Q: What does vdW-DF-cx give for a two-dimensional crystal of ordered W0.5Mo0.5TeSe?
A: The ionization potential is 5.10 eV.

Task: estimate the HSE result for ordered Ge1.5Sn1.5N4 (P-6).
Answer: theoretical VBM–CBM gap 1.80 eV

Task: estimate the r²SCAN result for Si_C (site 1 of 2) in C3HfTa2 (Immm) (in-plane biaxial strain of -1.5%, (001) orientation (pseudocubic {110}), 1-in-15 substitution).
Answer: substitution energy 4.81 eV

Q: What does GGA-PBEsol give for a B27 iron monoboride(001) slab (d_slab = 8.0 Å)?
A: The density of states within about 0.2 eV of the Fermi energy is 0.642 states/eV per atom, the spin polarisation near the Fermi level is -34.14 % and the largest local magnetic moment (spin contribution) is 2.126 μ_B.

Q: What does GGA-PBE give for the (100) surface of Y2ScInN4 (I4/mmm) (11.9 Å film)?
A: The surface energy σ is 0.86 J/m2.

Q: What does GGA-PBE give for ordered LiMg0.5Cd0.5Ag2 (R-3m)?
A: The density of states within about 0.4 eV of the Fermi energy is 0.320 states/eV per atom.

Task: estimate the DFT-LDA result for ordered Hf0.75Zr0.25N (Imm2).
Answer: lattice constant a 3.112 Å, lattice parameter b 10.73 Å and unit cell dimension c 5.391 Å

Task: estimate the GGA-PBEsol result for S_P (site 3 of 3) in AsIn3P2 (Pmm2) (1 in every 8 substituted).
Answer: theoretical occupied-unoccupied gap 0.000 eV

Task: estimate the GGA-PBEsol result for a CHf4N2(100) slab (I-4m2) (d_slab = 6.8 Å).
Answer: density of states within about 0.2 eV of the Fermi energy 0.375 states/eV per atom

Q: What does PBE+D4 give for the (110) surface of fluorite-type Al2Cu (Fm-3m) (12.2 Å film) (remark: doubtful: it includes the strain energy of another functional's geometry)?
A: The surface energy σ is 1.67 J/m2.

Q: What does GGA-PBE give for Mn2P2As3Cl3 (P31m) (remark: doubtful: it includes the strain energy of another functional's geometry)?
A: The heat of formation is -0.29 eV/atom.

Q: What does GGA-PBEsol give for O_C (next to 6 Zr) in Al2C2TaZr3 (P3m1) (1 in every 8 substituted)?
A: The substitution energy is -3.92 eV.